Calculated properties

[rev-vdW-DF2//r2SCAN+rVV10] S-covered Ir(100) at a coverage of 0.9 S atoms/nm², starting from the clean surface, reaction S(g) → S(surface), 1.18 nm² cell (remark: r2SCAN+rVV10 missed its lab check): coverage-averaged reaction energy, 0 → this coverage = -6.00 eV
[r2SCAN+rVV10] 2×1-reconstructed diamond(001) surface, otherwise fully H-terminated, reaction H(g) + CH3* → CH4(g) (abstraction by a radical) at a surface C atom, a neighbouring C bears H, 1.01 nm² cell (remark: not checked against measurements): adsorption energy before reaction (negative if bound) = -0.03 eV, reaction energy from separated reactants to separated products = -0.91 eV, energy of reaction from isolated reactants to adsorbed products, before any product desorbs = -1.03 eV, ΔE_des of the gaseous product = 0.12 eV
[harmonic transition-state theory on RPBE//rev-vdW-DF2] elementary step Al(CH3CH(CH2)CH3)F2* → CH3CH(CH2)CH3* + AlF2* on NiAl(100) with Al termination: log10 of the forward rate coefficient in s⁻¹ at 200 °C = 3.6, log10 of the forward rate coefficient in s⁻¹ at 300 °C = 5.2, log10 of the forward rate coefficient in s⁻¹ at 400 °C = 6.3, base-10 logarithm of the per-site reverse rate constant in s⁻¹ at 300 °C and unit coverages = 5.2, log10 of the reactive uptake coefficient per gas-surface collision at T = 300 °C = 0.0
[r2SCAN+rVV10] one S atom on free-standing monolayer h-BN with a six-atom hole (one ring) whose 6 rim atoms each carry one H (remark: not checked against measurements): further energy gain over its best ordinary site (at a site where it displaces an atom of the sheet, at coarser settings) = 2.33 eV
[DD-r2SCAN] rutile GeO2 (space group P4_2/mnm), nickel incorporated on the germanium sublattice, net spin 1 μB at charge -1 and 2 μB at charge -2 (remark: a lower electronic state was found; from an extrapolated curve; such barriers missed their lab check, and real ones can be far lower): classical hole trapping barrier from configuration-coordinate potential energy curves, defect charge -2 before capture = 0.55 eV
[HISS] O dangling bond (backbond to one Si) near the SiO2-on-Si(111) interface, 4.2 Å into the amorphous SiO2 from interface 1 (remark: one site in one model; one charge is only metastable; the defect moves or rebonds away from this site; a nearby site is lower; a lower state of another sort isn't counted; its rebonding leaves an atom further out short of a bond; the same calculation in HSE06 missed its lab check): Fermi energy relative to the Si VBM at which charge states 0 and -1 are equally stable = 2.71 eV
[r2SCAN+rVV10] free-standing Hf0.5Zr0.5O2 slab (parent phase: monoclinic P21/c, orientation: (011), cation layers: 8), Hf and Zr in alternate planes, with 3 NH3 taken up on each face per 38 Å² cell (remark: not checked against measurements): surface energy per unit area (mean of both faces, relative to the crystal and free NH3 at 0 K) = 0.3 J/m², relative energy (references: bulk monoclinic P21/c and free NH3, 0 K) = 97.2 meV per cation, ΔE_ads per NH3 vs. the bare slab (exothermic if negative) = -1.218 eV
[DFT-r2SCAN] amorphous Ga-Zn-O with Ga:Zn = 2:1, Zn atom (bonded to 4 O; 3.69 Å from the defect) at an O vacancy (charge 0; the missing O was bonded to 2 Ga and 1 Zn; nearest metals Ga at 1.5 Å, Ga at 1.6 Å, Zn at 1.6 Å, Zn at 3.7 Å and Ga at 3.8 Å) (remark: such values missed their lab check; a learned potential made the glass): QCC C_Q for Zn-67 = 26.8 MHz, asymmetry ηQ of the quadrupole coupling tensor = 0.36
[DFT-PBEsol] wurtzite GaN with Ca on 16.7% of the cation sites and Si on 16.7% of the cation sites, (0001) film at 0% biaxial strain, one quasi-random Ga32Ca8Si8N48 cell, single domain (remark: not checked against measurements): piezoelectric stress constant e33 = 0.76 C m⁻², piezoelectric stress constant e31 = -0.46 C m⁻², piezoelectric stress constant e15 = -0.31 C m⁻², e31,f piezoelectric coefficient of a substrate-clamped film = -0.73 C m⁻²
[r2SCAN+rVV10] hydroxylated α-cristobalite SiO2(101) (single silanols, 4.9 OH/nm²), band of the Si-O stretch of OH bonded to Si (3 modes per cell) at the reacting site after the step O-HfCl3* + MeNH2 → O-HfCl2(NHMe)* + HCl (earlier: HfCl4 binds at O-H and loses Cl as HCl), 1.6 nm² cell (remark: such values missed their lab check in r2SCAN+rVV10; the product may have lower forms): ν̃_harm of the band's lowest-wavenumber component = 943 cm⁻¹, maximum harmonic wavenumber among the band's modes = 979 cm⁻¹
[HSE06 on r2SCAN geometries] amorphous Ga-Zn-O with Ga:Zn = 5:1, Ga atom (bonded to 4 O; 2.47 Å from the defect) at interstitial H (charge -1; as a hydroxyl; nearest metals Ga at 2.4 Å, Ga at 2.5 Å, Ga at 2.6 Å, Ga at 2.6 Å and Ga at 2.9 Å) (remark: such values missed their lab check; a learned potential made the glass; metals trap two of the electrons; includes a lasting rearrangement of the glass): ⁷¹Ga quadrupolar coupling constant C_Q = -32.1 MHz
[r2SCAN with half a core hole] underdense amorphous InGaZnO4 of density 5.53 g/cm³, O atom (neighbours Ga at 1.85 Å (which has 4 O), Ga at 1.89 Å (4 O), Zn at 2.03 Å (4 O); 2.53 Å from the defect) at an O vacancy (charge +2; the missing O was bonded to 1 In, 1 Ga and 1 Zn; nearest metals Zn at 2.4 Å, In at 2.5 Å, Ga at 2.7 Å, Zn at 3.0 Å and In at 3.2 Å), 1 eV broadening, energy scale calibrated to ZnO's measured peak (remark: such values missed their lab check; a learned potential made the glass): X-ray absorption onset E_onset at the O K edge (0.25 Mb criterion) = 532.90 eV, intensity-weighted mean energy of the O K-edge absorption (528–548 eV) = 538.70 eV, position of the only O K-edge absorption peak = 535.7 eV
[LC-ωPBE-D3(BJ)/SMD//B3LYP-D4] cleavage of the Ge-Ge linkage in the Ge cluster model Ge(GeH3)2(OH)-GeH3 by aqueous F⁻ together with NH4⁺, 3 further explicit waters, etchant at 1 mol/L, its parts already together, direct path with no adduct (remark: this method missed its lab check; the change with temperature is unreliable; ωB97M-V's barriers for Ge and SiGe are far above those from measured etch rates): log₁₀(k_TST/s⁻¹) per bond (80 °C, [preassociated etchant] = 1 M) = -9.8
[optB88-vdW//rev-vdW-DF2] reaction Mo(N(CH3)2)4* → Mo(CH3NCH2)(N(CH3)2)3* + H* on Si-terminated tetragonal MoSi2(112) (remark: this method puts whole depositions too far uphill): ΔE_rxn (species adsorbed separately) = -0.37 eV
[DFT-HSE06] 4H-SiC, defect pair of vanadium incorporated on the silicon sublattice and a carbon monovacancy, on the hexagonal site of C and the quasi-cubic site of Si, net spin 1 μB at charge +2 and 2 μB at charge +1, in a metastable form at charge +1 (remark: such values missed their lab check): relaxation energy in charge state +2, from the equilibrium geometry of charge state +1 = 0.36 eV, S (q = +2, from the q = +1 geometry) = 6.3, energy of the effective phonon mode at charge +2, 1D configuration coordinate for the +2/+1 transition = 49 meV, relaxation energy in charge state +1, from the equilibrium geometry of charge state +2 = 0.39 eV, S (q = +1, from the q = +2 geometry) = 6.8, energy of the effective phonon mode at charge +1, 1D configuration coordinate for the +2/+1 transition = 49 meV
[transition-state theory on RPBE//r2SCAN+rVV10] clean GaAs(110), reaction H2O(g) → OH* + H* (dissociative adsorption; OH goes to the Ga atom and H to the As atom) at two bonded surface atoms (bare Ga and bare As), 1.35 nm² cell (remark: r2SCAN+rVV10 missed its lab check on barriers): log10(rate/s⁻¹) per free site from the gas at 1 Torr, 400 °C = -4.5, log10(rate/s⁻¹) per free site from the gas at 1 Torr, 550 °C = -3.2, log10(rate/s⁻¹) per free site from the gas at 1 Torr, 700 °C = -2.2, log10 of the rate constant in s⁻¹ from the adsorbed state at 400 °C = 3.5, log10 of the rate constant in s⁻¹ from the adsorbed state at 550 °C = 5.2, log10 of the rate constant in s⁻¹ from the adsorbed state at 700 °C = 6.5